ωB97X-D3(BJ) gives gaseous GaCl2(dmae)⁺ (doublet, cation of: dichloro(2-dimethylaminoethoxo)gallium) a highest Hirshfeld spin population among the chlorine atoms of 0.02 and a Hirshfeld spin population on the 2-dimethylaminoethoxo ligand of 0.96. transition-state theory with Eckart tunneling on r2SCAN-D4//ωB97X-D3(BJ) gives the gas-phase abstraction Ru(PhEt)(chd) + OH → Ru(cyclo[C(CHCH3)CHCHCHCHCH])(chd) + H2O (PhEt: ethylbenzene, chd: 1,3-cyclohexadiene) (remark: not checked against measurements; in ωB97M-V at 300 °C it's limited by collisions, so only an upper bound; overstated, as the saddle lies below the reactants; a second search found a slower path, over a saddle) a log10 of the bimolecular rate constant in cm³/(molecule·s) at 100 °C (high-pressure limit) of -9.3, a log10 of the bimolecular rate constant in cm³/(molecule·s) at 200 °C (high-pressure limit) of -9.2, a log10 of the bimolecular rate constant in cm³/(molecule·s) at 300 °C (high-pressure limit) of -9.2 and a log10 of the bimolecular rate constant in cm³/(molecule·s) at 400 °C (high-pressure limit) of -9.1. detailed balance with unit sticking on rev-vdW-DF2 gives Al(Me-amd)Cl2 on CoAl(110), mixed Al/Co termination (Me-amd: N,N'-dimethylacetamidinate) (remark: this method missed its lab check on binding energies) a base-10 logarithm of the desorption rate constant in s⁻¹ at 200 °C of -0.5, a base-10 logarithm of the desorption rate constant in s⁻¹ at 300 °C of 3.2 and a base-10 logarithm of the desorption rate constant in s⁻¹ at 400 °C of 5.7. HSE06 (partly with r2SCAN force constants) + T-matrix and Boltzmann transport gives Sc on In's site in zinc-blende InAs [F-43m] (neutral) (remark: the same calculation in r2SCAN missed its lab check) a κ_ph (T = 300 K, n_def = 1 × 10¹⁷ cm⁻³) of 27.2 W m⁻¹ K⁻¹, a lattice thermal conductivity at 300 K for a defect concentration of 1 × 10¹⁸ cm⁻³ of 27.0 W m⁻¹ K⁻¹, a lattice thermal conductivity at 300 K for a defect concentration of 1 × 10¹⁹ cm⁻³ of 25.1 W m⁻¹ K⁻¹, a κ_latt(300 K) at a defect concentration of 1×10²⁰ cm⁻³ of 17.0 W m⁻¹ K⁻¹ and a lattice part of the thermal conductivity at 300 K with 1 × 10²¹ defects per cm³ of 7.45 W m⁻¹ K⁻¹. transition-state theory on optB88-vdW//r2SCAN+rVV10 predicts that tetrakis(ethylmethylamido)hafnium adsorbed on a full inhibitor layer of ethanol (bound by EtOH → C2H5O* + ½ H2; 6.7 per nm²) on clean W(110) (1.48 nm² cell) (remark: not checked against measurements; with estimated vibrations) has a common logarithm of k_des in s⁻¹ for the molecularly adsorbed species leaving intact at 150 °C of 9.9 and a common logarithm of k_des in s⁻¹ for the molecularly adsorbed species leaving intact at 250 °C of 11.9. DFT-HSE06 predicts that oxygen-vacancy–nitrogen complex near the interface of an amorphous HfO2 film on amorphous InGaZn4O7 (6.7 Å into the amorphous InGaZn4O7 from interface 1) (remark: one site in one model; includes a wider rearrangement of the stack; this method missed its lab check) has a +3/+2 trap level above the valence band edge of amorphous InGaZn4O7 of 1.24 eV. transition-state theory on rev-vdW-DF2//r2SCAN+rVV10 gives the reaction Cl* + H* → HCl(g) (recombinative desorption) at the two atoms of one dimer (Ge-Cl and Si-H) on otherwise H-terminated Ge(001)-(2×1) (2.56 nm² cell) (remark: r2SCAN+rVV10 missed its lab check on barriers; the products lie above the transition state; the saddle may be that of another motion) a log k (base 10, s⁻¹), 300 °C of -3.1, a log k (base 10, s⁻¹), 400 °C of -0.5 and a log k (base 10, s⁻¹), 500 °C of 1.5. DFT-r2SCAN gives an O atom (bonded to 1 In and 2 Ga; 3.02 Å from the defect) at an O vacancy (charge 0; the missing O was bonded to 3 Ga; nearest metals Ga at 1.5 Å, Ga at 1.7 Å, Ga at 2.5 Å, In at 3.0 Å and Ga at 3.3 Å) in a-InGaO (In:Ga = 1:1) (remark: such values missed their lab check; a learned potential made the glass) a ¹⁷O QCC (C_Q) of 5.83 MHz and an electric-field-gradient (EFG) asymmetry η of 0.23. r2SCAN+rVV10 gives layered hexagonal phase of Al0.75Sc0.25N with a lanthanum cation fraction of 16.7%, constrained to stay flat (stress-free, one quasi-random Al28Sc12La8N48 cell) an effective number of nearest neighbors of Al of 4.0, a mean bond distance of Al to its bonded neighbours of 1.964 Å, an effective number of nearest neighbors of La of 4.6, a mean bond distance of La to its bonded neighbours of 2.376 Å, an effective number of nearest neighbors of Sc of 4.6 and a mean bond distance of Sc to its bonded neighbours of 2.132 Å. transition-state theory with Eckart tunneling on PBE0-D3(BJ)//ωB97X-D3(BJ) predicts that the gas-phase reaction CH3CH2OH + Si(CH3)(OSiH3)3 → CH4 + Si(OSiH3)3(OCH2CH3) (second reactant: a molecular model of a methyl; surface modeled: a low-k organosilicate) (remark: not checked against measurements) has a log10 of the bimolecular rate constant in cm³/(molecule·s) at 100 °C (high-pressure limit) of -37.7, a log10 of the bimolecular rate constant in cm³/(molecule·s) at 200 °C (high-pressure limit) of -33.2, a log10 of the bimolecular rate constant in cm³/(molecule·s) at 300 °C (high-pressure limit) of -30.2 and a log10 of the bimolecular rate constant in cm³/(molecule·s) at 400 °C (high-pressure limit) of -28.0. r2SCAN+rVV10 on rescaled r2SCAN geometries gives the V_Ru–O complex in cubic ruthenium monoaluminide [Pm-3m, #221] (O next to 2 Al and 3 Ru) (remark: not checked against measurements) a vacancy trapping energy of interstitial oxygen neglecting zero-point energy (positive when trapping is favorable) of 0.97 eV and a trapping energy of interstitial oxygen at the vacancy (positive if trapping is favourable, including r2SCAN zero-point energy) of 0.97 eV. DFT-r2SCAN gives Sc:Hf0.5Zr0.5O2 in the antipolar Pbca phase, 18.8 cation% Sc, with compensating V_O on 4.69% of O sites (stress-free, one quasi-random Hf13Zr13Sc6O61 cell) (remark: not checked against measurements; the polar phase is strongly distorted; a more distorted form of the stress-free polar phase is lower) an energy difference from the polar Pca2_1 phase, E − E(Pca2_1) of -7.3 meV per formula unit. PBEsol (partly with r2SCAN force constants) + T-matrix and Boltzmann transport predicts that magnesium replacing zinc (Mg_Zn) in rhombohedral IGZO [R3m, #160] (ordered model, neutral, 1e20 defects/cm³, averaged over directions) (remark: the same calculation in r2SCAN missed its lab check; the real, disordered material conducts heat much less well) has a lattice thermal conductivity at 300 K with defect scattering from the mass difference only of 22.2 W m⁻¹ K⁻¹ and a κ_L (300 K, defect IFC perturbation only) of 23.0 W m⁻¹ K⁻¹. CCSD(T)//ωB97X-D3(BJ) gives the gas-phase ion-pair formation e⁻ + SiH3CH2SiH2Me → CH3SiH2CH2SiH2⁺ (rearranged) + H⁻ + e⁻ (parent molecule: 1,3-disilabutane) (remark: not checked against measurements) an E_th (thermochemical, 0 K) of 9.50 eV. B2GP-PLYP-D3(BJ)//ωB97X-D3(BJ) gives the gas-phase ion-pair formation e⁻ + GeMeEt → GeMe⁺ + C2H5⁻ + e⁻ (remark: not checked against measurements) an E_th (thermochemical, 0 K) of 9.84 eV. harmonic transition-state theory on r2SCAN+rVV10//rev-vdW-DF2 gives the dissociation of adsorbed MoO2Br2 into adsorbed MoOBr2 and O on Mo(321) (remark: the same calculation in rev-vdW-DF2 missed its lab check on barriers; a pose with a barely broken bond is lower; it probably has a faster way to split; further bonds break past the saddle) a log10 k_b (s⁻¹ per site, unit coverages) at 300 °C of 8.5.